{"compound": "monoclinic GaMg2Pd2", "space_group": "C2/c", "method": "DFT (r2SCAN)", "crystallographic density Dx [g/cm^3]": 6.40, "decomposition energy (negative if stable) [meV per atom]": 40, "E_coh [eV/atom]": 3.50, "density of states at the Fermi level [per eV per atom]": 0.31}
{"compound": "Sr2CuGa7", "space_group": "P4mm", "system": "(112) surface", "method": "DFT (r2SCAN)", "specific surface energy [J m⁻²]": 0.82}
{"compound": "AgCd", "space_group": "Pm-3m", "method": "DFT (r2SCAN)", "incompressibility [GPa]": 88}
{"compound": "tetragonal Cd5OS4", "space_group": "I-4", "method": "DFT (r2SCAN)", "incompressibility [GPa]": 68}
{"compound": "Ti4NbN4", "space_group": "I4/m", "method": "r²SCAN, for the best-conducting or the mean polarisation", "remark": "above a zero of ε1 at 4.08 eV that is too damped to count", "lowest plasmon energy for the most conductive or the average polarisation [eV]": 15.91}
{"compound": "orthorhombic Fe2O5Sr3", "space_group": "Immm", "method": "r²SCAN+U", "Λ50 (r2SCAN+U phonon BTE, 600 K) [nm]": 9.3, "four-phonon scattering fraction for heat-carrying modes at 600 K from the Boltzmann transport equation with r2SCAN+U [%]": 12.6}
{"compound": "1T-GeS2", "method": "PBEsol, with the gap widened to HSE06's", "high-frequency dielectric constant with the band gap corrected to the HSE06 value": 7.9, "static dielectric constant ε0 with a scissor correction to the HSE06 gap": 16.7}
{"compound": "rhombohedral Li2Si2SrZn2", "space_group": "R-3m", "method": "DFT (r2SCAN)", "net magnetic moment μ [μ_B/atom]": 0.00}
{"compound": "tetragonal AlCuHg2S4", "space_group": "I-4", "method": "DFT (r2SCAN)", "incompressibility [GPa]": 71}
{"compound": "trigonal ordered Sn0.75Si0.25O2", "space_group": "P3_221", "method": "r²SCAN, harmonic", "lowest Γ-point optical phonon frequency (r2SCAN, negative if imaginary) [cm^-1]": 18, "maximum Γ-point phonon frequency ω_max (r²SCAN, no non-analytic term correction) [cm^-1]": 996, "lowest wavenumber of the cell-doubling phonons calculated with r2SCAN (negative if imaginary) [cm^-1]": -11, "r2SCAN imaginary soft-mode frequency (most negative value, 0 if none) [cm^-1]": -11, "phonon cutoff frequency from r2SCAN [cm^-1]": 1024}
{"compound": "cubic F6GaNaRb2", "space_group": "Fm-3m", "method": "hybrid DFT (HSE06)", "net magnetic moment μ [μ_B/atom]": 0.00}
{"compound": "MgV4O9", "space_group": "P4/n", "method": "r²SCAN+U", "E_f [eV/atom]": -2.52}
{"compound": "trigonal ordered GaSe0.5S0.5", "space_group": "P-3m1", "method": "r²SCAN+D4", "static εr": 8.4}
{"compound": "rhombohedral InScTe3", "space_group": "R3m", "method": "optB86b-vdW", "crystallographic density Dx [g/cm^3]": 5.49, "decomposition energy (negative if stable) [meV per atom]": 16}
{"compound": "Fe5B2", "space_group": "C2/c", "system": "(42-1) surface", "method": "DFT (r2SCAN)", "work function [eV]": 4.50}
{"compound": "orthorhombic In2IrLa", "space_group": "Cmcm", "method": "DFT (r2SCAN)", "E_f [eV/atom]": -0.70}
{"compound": "orthorhombic Cu4GaTb", "space_group": "Cmmm", "method": "r²SCAN, with independent particles", "Im(ñ) of the film at 248 nm": 2.23, "248 nm refractive index (RI) of the film": 1.76}
{"compound": "ferrotapiolite (FeO6Ta2)", "method": "DFT (r2SCAN)", "phonon MFP at 50% of cumulative κL at room temperature from the Boltzmann transport equation with r2SCAN [nm]": 21.5, "four-phonon (4ph) share of scattering among the phonons responsible for heat transport at room temperature from the Peierls–Boltzmann equation in r2SCAN [%]": 10.0}
{"compound": "tetragonal SiTe4Zn2", "space_group": "I-42m", "method": "DFT (r2SCAN)", "atomic volume [A^3/atom]": 30.6}
{"compound": "hexagonal Bi2O9Si3", "space_group": "P6_3/m", "method": "BSE on r²SCAN", "O K-edge linear dichroism [Mb]": 0.844, "BSE core-exciton binding energy of the first O K-edge peak [eV]": 0.4}
{"compound": "tetragonal Ga4Te", "space_group": "I4/m", "method": "r²SCAN+rVV10", "E_f [eV/atom]": 0.17}
{"compound": "monoclinic C4Ti2V3", "space_group": "C2/m", "system": "(001) surface plane", "method": "DFT (r2SCAN)", "work function [eV]": 3.65}
{"compound": "tetragonal Ba6Bi3O2", "space_group": "I4/mmm", "method": "r²SCAN+rVV10", "calculated E_gap [eV]": 0.00}
{"compound": "cubic Al2Mg", "space_group": "Fd-3m", "method": "DFT (r2SCAN)", "net magnetic moment μ [μ_B/atom]": 0.00}